[r²SCAN] 4H-SiC (P63mc), interstitial Ta, in the lowest form on its migration path (remark: a rival form or path lies close; the supercell may bias an open shell's anisotropy; not checked against measurements): lowest principal value of the elastic dipole (positive if it expands the crystal) (charge 0) = 24.3 eV, middle principal value of the elastic dipole (positive if it expands the crystal) (charge 0) = 27.8 eV, highest principal value of the elastic dipole (positive if it expands the crystal) (charge 0) = 30.0 eV
[HSE] β-silicon nitride, Sc_Si defect, lowest formation energy configuration for each q (remark: the supercell may bias an open shell's anisotropy; not checked against measurements): lowest principal value of the elastic dipole (positive if it expands the crystal) (charge 0) = 15.3 eV, middle principal value of the elastic dipole (positive if it expands the crystal) (charge 0) = 19.0 eV, highest principal value of the elastic dipole (positive if it expands the crystal) (charge 0) = 24.2 eV
[DD-r2SCAN] monoclinic HfO2 (P21/c), interstitial C, in its lowest form at each charge (remark: not checked against measurements): lowest principal value of the elastic dipole (positive if it expands the crystal) (charge +2, Fermi level at the valence band top) = 3.1 eV, middle principal value of the elastic dipole (positive if it expands the crystal) (charge +2, Fermi level at the valence band top) = 7.9 eV, highest principal value of the elastic dipole (positive if it expands the crystal) (charge +2, Fermi level at the valence band top) = 13.3 eV
[r²SCAN] monoclinic gallium(III) oxide, nearest-neighbor V_O–V_Ga pair, lowest formation energy configuration for each q (remark: the supercell may bias an open shell's anisotropy; not checked against measurements): lowest principal value of the elastic dipole (positive if it expands the crystal) (charge 0) = -9.5 eV, middle principal value of the elastic dipole (positive if it expands the crystal) (charge 0) = -6.3 eV, highest principal value of the elastic dipole (positive if it expands the crystal) (charge 0) = 1.8 eV
[HSE] α-aluminum oxide, Si_i defect, lowest-energy structure on the migration pathway (remark: not checked against measurements): lowest principal value of the elastic dipole (positive if it expands the crystal) (charge 0) = 39.5 eV, middle principal value of the elastic dipole (positive if it expands the crystal) (charge 0) = 39.5 eV, highest principal value of the elastic dipole (positive if it expands the crystal) (charge 0) = 54.4 eV
[HSE] IGZO (InGaZnO4) (P2/m), In_Zn defect, cation-ordered structure, lowest-energy configuration for each charge state (remark: not checked against measurements): lowest principal value of the elastic dipole (positive if it expands the crystal) (charge +1, Fermi level at the valence band top) = 5.5 eV, middle principal value of the elastic dipole (positive if it expands the crystal) (charge +1, Fermi level at the valence band top) = 7.8 eV, highest principal value of the elastic dipole (positive if it expands the crystal) (charge +1, Fermi level at the valence band top) = 11.8 eV
[HSE] aluminum nitride (AlN), Y_Al defect, lowest formation energy configuration for each q (remark: not checked against measurements): lowest principal value of the elastic dipole (positive if it expands the crystal) (charge +1, Fermi level at the valence band top) = 14.0 eV, middle principal value of the elastic dipole (positive if it expands the crystal) (charge +1, Fermi level at the valence band top) = 15.1 eV, highest principal value of the elastic dipole (positive if it expands the crystal) (charge +1, Fermi level at the valence band top) = 19.0 eV
[HSE] ordered Hf0.5Zr0.5O2 (Pc), nearest-neighbor H_i–V_Hf pair, ordered alloy, lowest-energy configuration for each charge state (remark: not checked against measurements): lowest principal value of the elastic dipole (positive if it expands the crystal) (charge -1, Fermi level at the valence band top) = -2.1 eV, middle principal value of the elastic dipole (positive if it expands the crystal) (charge -1, Fermi level at the valence band top) = 7.8 eV, highest principal value of the elastic dipole (positive if it expands the crystal) (charge -1, Fermi level at the valence band top) = 14.6 eV